ordered Cd0.5Zn0.5Se (No. 122) / SCAN+rVV10 / mean atomic volume: 25 Å^3/atom
ScPdNi4 (F-43m), -1.5% uniaxial strain along [110] / SevenNet-0 (machine-learned potential) / strain energy per atom: 1.271 meV per atom / uniaxial stress (tension positive): -2.108 GPa
Ba2CoAuN (P4/mmm), at 3 GPa / HSE06 / calculated band-gap energy: 0.0 eV
Cu2ZnSnSe4 (I-42m) / PET-OMAD-S (machine-learned potential) / direction-averaged lattice contribution to the thermal conductivity at 300 K: 6.950 W/(m·K) / lattice thermal conductivity perpendicular to the c axis at 300 K: 7.124 W/(m·K) / phonon thermal conductivity along the c-axis at 300 K: 6.604 W/(m·K) / average lattice thermal conductivity of the isotopically pure crystal at 300 K: 7.048 W/(m·K) [observed: thermal conductivity = 3.2 W/(m K) (stannite, 298 K)]